[r²SCAN] ScHf2NiCu2Al3 (space group Amm2): imaginary part of the dielectric constant due to interband transitions at 0.5 eV = 69, imaginary part of the dielectric constant due to interband transitions at 0.75 eV = 44, imaginary part of the dielectric constant due to interband transitions at 1 eV = 33, imaginary part of the dielectric constant due to interband transitions at 1.25 eV = 23, imaginary part of the dielectric constant due to interband transitions at 1.5 eV = 23, imaginary part of the dielectric constant due to interband transitions at 2 eV = 19